VTaCSi [R3m] by DFT-r2SCAN => ρ_calc 8.806 g cm⁻³, average nearest-neighbor distance 2.220 angstrom, lattice parameter along the a axis 3.020 angstrom, lattice constant c 19.48 angstrom, average V-site bond length (3 nearest neighbors) 2.017 angstrom
MnGa [Pm-3m] by DFT-PBE => ρ_calc 8.001 g cm⁻³, average nearest-neighbor distance 2.561 angstrom, lattice parameter along the a axis 2.958 angstrom, average Mn-site bond length (8 nearest neighbors) 2.561 angstrom
SbVSe4 [P-6m2] by PBE+D3(BJ) => ρ_calc 6.083 g cm⁻³, average nearest-neighbor distance 2.654 angstrom, lattice parameter along the a axis 3.462 angstrom, lattice constant c 12.85 angstrom, average Sb-site bond length (6 nearest neighbors) 2.778 angstrom
Ag-Cu-Co-Sn compound AgCu₃Co₂Sn₂ [#160] by DFT-PBEsol => ρ_calc 9.676 g cm⁻³, average nearest-neighbor distance 2.555 angstrom, lattice parameter along the a axis 4.243 angstrom, lattice constant c 21.59 angstrom, average Co-site bond length (14 nearest neighbors) 2.825 angstrom
Sn6S3Se2Te [P2/m] by DFT-PBEsol => ρ_calc 5.848 g cm⁻³, average nearest-neighbor distance 2.933 angstrom, lattice parameter along the a axis 7.242 angstrom, cell parameter along the b axis 4.185 angstrom, lattice constant c 10.25 angstrom, conventional-cell β 90.14 °
N₂PCl [#156] by rev-vdW-DF2 => ρ_calc 3.461 g cm⁻³, average nearest-neighbor distance 2.008 angstrom, lattice parameter along the a axis 2.808 angstrom, lattice constant c 19.90 angstrom, mean first-shell distance at the N site 1.960 angstrom
In₂AsPO₈ [#5] by DFT-PBE => ρ_calc 4.349 g cm⁻³, average nearest-neighbor distance 1.716 angstrom, lattice parameter along the a axis 8.390 angstrom, cell parameter along the b axis 5.923 angstrom, lattice constant c 7.169 angstrom, conventional-cell β 96.43 °
WMoBi₂Br₂ (tungsten molybdenum bismuth bromide) [#187] by rev-vdW-DF2 => ρ_calc 9.956 g cm⁻³, average nearest-neighbor distance 2.791 angstrom, lattice parameter along the a axis 3.316 angstrom, lattice constant c 15.02 angstrom, average Bi-site bond length (3 nearest neighbors) 2.910 angstrom
Sb₃NTe₃ [#189] by DFT-PBEsol => ρ_calc 6.269 g cm⁻³, average nearest-neighbor distance 2.506 angstrom, lattice parameter along the a axis 7.652 angstrom, lattice constant c 3.980 angstrom, mean first-shell distance at the Sb site 2.029 angstrom
Sc₂GaAlO₆ (scandium gallium aluminum oxide) [#146] by DFT-PBEsol => ρ_calc 4.531 g cm⁻³, average nearest-neighbor distance 1.957 angstrom, lattice parameter along the a axis 5.109 angstrom, lattice constant c 13.75 angstrom, average Sc-site bond length (6 nearest neighbors) 2.109 angstrom
CdHgAsI [#156] by PBE+D3(BJ) => ρ_calc 6.288 g cm⁻³, average nearest-neighbor distance 2.696 angstrom, lattice parameter along the a axis 4.521 angstrom, lattice constant c 7.680 angstrom, average I-site bond length (3 nearest neighbors) 3.024 angstrom
anti-NiAs-type NbN by DFT-PBEsol => ρ_calc 8.515 g cm⁻³, average nearest-neighbor distance 2.193 angstrom, lattice parameter along the a axis 2.958 angstrom, lattice constant c 5.504 angstrom, shortest Nb–X distance (X any atom) 2.193 angstrom; vs experiment: a = 2.967, c = 5.538 Å (B8_1); NbN (δ, cubic, B1 (rock-salt), Fm-3m): density = 8.47 g/cm³ (calculated from X-ray lattice constants)
Cd₂Hg₃S₃Se₂ [#160] by DFT-PBEsol => ρ_calc 6.744 g cm⁻³, average nearest-neighbor distance 2.572 angstrom, lattice parameter along the a axis 4.220 angstrom, lattice constant c 51.76 angstrom, average Hg-site bond length (4 nearest neighbors) 2.603 angstrom
Sc-Ta-Fe compound ScTaFe₄ [#186] by DFT-PBE => ρ_calc 9.110 g cm⁻³, average nearest-neighbor distance 2.558 angstrom, lattice parameter along the a axis 4.884 angstrom, lattice constant c 7.930 angstrom, average Sc-site bond length (16 nearest neighbors) 2.888 angstrom
Co-Ni-Al compound CoNi₂Al₆ [#164] by DFT-PBE => ρ_calc 4.095 g cm⁻³, average nearest-neighbor distance 2.448 angstrom, lattice parameter along the a axis 4.011 angstrom, lattice constant c 9.843 angstrom, mean first-shell distance at the Al site 2.580 angstrom
SnTaSe₂Te₂ [#8] by PBE+D3(BJ) => ρ_calc 7.692 g cm⁻³, average nearest-neighbor distance 2.712 angstrom, lattice parameter along the a axis 25.93 angstrom, cell parameter along the b axis 3.631 angstrom, lattice constant c 6.656 angstrom, conventional-cell β 100.8 °